DFT results

* InAl₂N₃ in Cmc2₁: G0W0 from r²SCAN (with r²SCAN's spin-orbit coupling added) calculated least direct gap by G0W0 with spin-orbit coupling 3.91 eV, calculated excess of the least direct gap over the band gap by G0W0 with spin-orbit coupling 0.00 eV
* Tm₃Cu₃Sb₄ in I4̄3d: r²SCAN (remark: 4f moments left out) net moment 0.00 μB per atom
* beta-CsBiS₂ in P2₁/c: r²SCAN+rVV10 elongation of the equilibrium shape 1.08, flatness of the equilibrium shape 1.19, share of the equilibrium shape on its main form of face 24 %, mean surface energy of the equilibrium shape 0.33 J/m², formation energy of a 5 nm particle -0.818 eV per atom, sphericity of the equilibrium shape 0.94
* LaZrN₂ in R3̄m, neutral missing nitrogen atom, N-rich: r²SCAN defect formation energy 3.78 eV